one rhenium atom on a free-standing, defect-free hexagonal BN monolayer, where it lands; r2SCAN+rVV10; Bader partial charge of rhenium 0.03 e; Hirshfeld atomic spin moment, Re 4.93 μB; spin moment of the whole cell (N↑ − N↓) 5 μB; closest Re–N distance 3.18 Å; closest Re–B distance 3.49 Å
single Re atom on unsupported 1H-phase MoS<sub>2</sub> monolayer with one Mo atom removed, where it lands; r2SCAN+rVV10; Bader partial charge of rhenium 1.06 e; closest Re–S distance 2.38 Å; closest Re–Mo distance 3.18 Å
Al in Fm-3m, Re on Al's site at the coherent twin boundary on (111); r2SCAN (VASP); net atomic charge of Re from Bader analysis, site nearest the fault plane -4.9 e; distance from Re on the site closest to the fault plane to its nearest Al neighbor 2.745 Å; off-site shift Δr(Re) at the site closest to the fault 0.00 Å; Q<sub>Bader</sub>(Re), far from the fault -5.1 e; shortest nearest-neighbour distance d(Re–Al) at a site remote from the fault 2.744 Å; off-site shift Δr(Re) at a site remote from the fault 0.00 Å
Cu in Fm-3m, cleavage through a sheet of Re on Cu sites in the (111) plane, 4.52 Re per nm² or 1 per 4 primitive cells of the plane, neutral cell, cut between atomic planes 2.06 Å apart, with Re on the relaxed surface after cleaving; r2SCAN; partial charge on rhenium from Bader analysis -0.01 e; nearest Re–Cu separation 2.527 Å; height h_Re above the highest host surface atom -0.04 Å